{"compound": "sapphire (Al2O3)", "system": "(V_Al + H_i) complex, charge -2, atom: Al with 6 O at 1.84 to 1.98 Å, 2.5 Å from the defect", "method": "HSE06 ΔSCF on r²SCAN geometries", "remark": "such values missed their lab check, which had only other elements", "Al 2p BE shift vs. pristine crystal [eV]": -1.42}
{"compound": "Si", "system": "(Al_Si + N_Si) complex, charge 0, atom: Al with 1 N at 2.12 Å and 3 Si at 2.47 Å, part of the defect", "method": "PBEsol ΔSCF on r²SCAN geometries", "remark": "such values missed their lab check, which had only other elements; one k-point can split like atoms by about 0.3 eV", "Al 2p XPS chemical shift vs. Al on the Si site (q = -1) [eV]": 1.46}
{"compound": "monoclinic HfO2(001) sandwiched between Ti3AlC(001) electrodes", "system": "Al atom (bonded to 1 O at 1.83 Å and 8 Ti at 2.67 to 3.16 Å; bonded to the added O; 4.1 Å into the electrode from the electrode's outer plane) at interstitial O (4.1 Å into the electrode from the electrode's outer plane) in a stack", "method": "LAK ΔSCF on r²SCAN geometries", "remark": "atoms' shifts narrowly missed their lab check; one small model of the interface; the stack's own moments are left out; the frozen core made Al's shifts 12% off in test molecules", "Al 2p core-level shift relative to the same atom in the defect-free structure [eV]": 0.55}
{"compound": "wurtzite AlN", "space_group": "P63mc", "system": "Ge on Al's site next to a vacancy of N, charge 0, atom: Al with 3 N at 1.89 to 1.91 Å, 1.8 Å from the defect", "method": "HSE06 ΔSCF on r²SCAN geometries", "remark": "such values missed their lab check, which had only other elements", "Al 2p BE shift vs. pristine crystal [eV]": -0.13}